First-principles data

When a-As7Sb39Te54 is calculated with r2SCAN with HSE06's shift (remark: a learned potential made the glass), the refractive index at 1550 nm is 5.238.
When a-Sn10Ge20Sb40Se30 (at.%) is calculated with r2SCAN with HSE06's shift (remark: a learned potential made the glass), the refractive index at 1550 nm is 5.114.
We ran r2SCAN with HSE06's shift on amorphous Ga21Te79 (remark: a learned potential made the glass) and found that its refractive index at 1550 nm is 4.154.
We ran r2SCAN with HSE06's shift on a-As20Se40S40 (at.%) (remark: a learned potential made the glass) and found that its refractive index at 1550 nm is 2.510.
We ran r2SCAN with HSE06's shift on a-Ga26Ge42Se32 (remark: a learned potential made the glass) and found that its refractive index at 1550 nm is 3.939.
We ran r2SCAN with HSE06's shift on a-Ge24Te26Se50 (remark: a learned potential made the glass) and found that its refractive index at 1550 nm is 2.802.
We ran r2SCAN with HSE06's shift on a-Ge20Te30Se50 (at.%) (remark: a learned potential made the glass) and found that its refractive index at 1550 nm is 3.016.
When a-Sn8Ge30Sb32S30 is calculated with r2SCAN with HSE06's shift (remark: a learned potential made the glass), the refractive index at 1550 nm is 4.834.
We ran r2SCAN with HSE06's shift on a-As10Se60S30 (at.%) (remark: a learned potential made the glass) and found that its refractive index at 1550 nm is 2.501.
We ran r2SCAN with HSE06's shift on a-Ge36Te27Se37 (remark: a learned potential made the glass) and found that its refractive index at 1550 nm is 3.193.
We ran r2SCAN with HSE06's shift on amorphous P15Ge10Te40Se35 (remark: a learned potential made the glass) and found that its refractive index at 1550 nm is 3.556.
We ran r2SCAN with HSE06's shift on a-In10Sb30Te10Se50 (at.%) (remark: a learned potential made the glass) and found that its refractive index at 1550 nm is 3.421.
When amorphous Sb35Ge7Se58 is calculated with r2SCAN with HSE06's shift (remark: a learned potential made the glass), the refractive index at 1550 nm is 3.244.
We ran r2SCAN with HSE06's shift on a-Ge33Si17Te50 (remark: a learned potential made the glass) and found that its refractive index at 1550 nm is 4.040.
We ran r2SCAN with HSE06's shift on a-P15Se62S23 (remark: a learned potential made the glass) and found that its refractive index at 1550 nm is 2.489.
When a-As12Sb55Se16S17 is calculated with r2SCAN with HSE06's shift (remark: a learned potential made the glass), the refractive index at 1550 nm is 4.805.